DFT results

Within the Bethe-Salpeter equation (on r2SCAN's bands), InBr3 [C2/m] is found to have a Bethe-Salpeter binding energy E_b of the first singlet exciton of 0.867 eV, a splitting between the lowest singlet and the first non-dark singlet of 104 meV and an exciton singlet–triplet splitting of 159.4 meV.

tetragonal BiTlMgH [P4/nmm] was studied in isotropic Eliashberg theory in PBEsol, where its superconducting critical temperature T_c from the isotropic Eliashberg equations equals 3.0 K.

Within r2SCAN+rVV10, trigonal AuPdCs2 [P-3m1] is found to have a calculated density of 6.39 g/cm³, a formation energy ΔE_cp relative to the most competing phases of 17 meV/atom, an E_coh of 2.61 eV/atom and a total density of states (TDOS) at E_F of 0.14 per eV per atom.

orthorhombic ordered TlI0.5Br0.5 [Pmma] was studied in r2SCAN+rVV10, where its magnetization M equals 0.00 μB/atom.